Simulation summary

According to PBEsol, 1T-PdSe2 has an enthalpy of formation of -0.33 eV atom⁻¹.
According to PBEsol, rhombohedral barium lithium antimonide (BaLi4Sb2) [R-3m] has a volume per atom of 24.0 Å³ per atom.
At the r²SCAN level, monoclinic ordered PbS0.25Se0.5Te0.25 [C2/m] shows a lattice parameter a of 14.60 Å, a b-axis length of 4.396 Å, a c-axis lattice parameter of 7.594 Å, a density of 7.931 g cm⁻³, a mean nearest-neighbour distance of 3.072 Å and a cell angle beta (conventional cell) of 99.84 degrees.
At the r²SCAN level, VCu [Pm-3m] (remark: doubtful: the cell is unstable against strain in DFT) shows a GH of 37.90 GPa, a VRH Young's modulus of 106.5 GPa, a C11 of 196.7 GPa, a C12 of 180.4 GPa, a C44 of 90.94 GPa and a Poisson's ratio from the Hill-averaged bulk and shear moduli of 0.405.
According to Stillinger-Weber (force field), rhombohedral ordered Cd0.8Hg0.2Se0.4Te0.6 [R3m] has a volume per atom of 31.3 Å³ per atom.
According to BLYP, hexagonal hafnium vanadium antimonide (Hf6VSb2) [P-62m] has a near-Fermi-level density of states (DOS, window half-width ≈ 0.2 eV) of 0.802 states/eV per atom.
At the MACE-MPA-0 (machine-learned potential) level, trigonal Ti2N2S [P-3m1] shows a volume per atom of 12.2 Å³ per atom.
At the ωB97X level, tetragonal Cs5AuO2Te [P4/mmm] (-0.75% [001] uniaxial strain) shows an energy at which optical absorption first reaches 10 per micrometre of 7.385 eV, a reflectance (589 nm) of 5.913 %, a refractive index at 589 nm of 1.643, a k (589 nm) of 0.000, a refractive index at 193 nm of 1.897 and a k (193 nm) of 0.001.
At the LDA level, rhombohedral MgCN2 [R-3m] ((11-20)-plane biaxial strain: -0.5%) shows a volume per atom of 10.4 Å³ per atom.
According to r²SCAN, monoclinic HfSi4C4Sn [Cm] has an enthalpy of formation of 0.13 eV atom⁻¹.
According to WC, tetragonal Na2CAs2 [I4/mmm] has a directional harmonic mean hole mass ⟨1/mh*⟩⁻¹ of 0.318 mₑ.
According to HSE06, orthorhombic ordered Al0.5Ga0.5B2 [Fddd] has a near-Fermi-level density of states (DOS, window half-width ≈ 0.4 eV) of 0.115 states/eV per atom.